r2SCAN meta-GGA gives NaO$_2$Cl (space group #15) a shortest Na–neighbor distance in the first coordination shell of 2.391 Å and a maximum distance from Na to its first-shell neighbors of 2.498 Å.
HSE06 hybrid DFT predicts that Na$_2$H$_2$ClF$_3$ (space group #6) has a shortest Na–neighbor distance in the first coordination shell of 2.246 Å and a maximum distance from Na to its first-shell neighbors of 2.872 Å.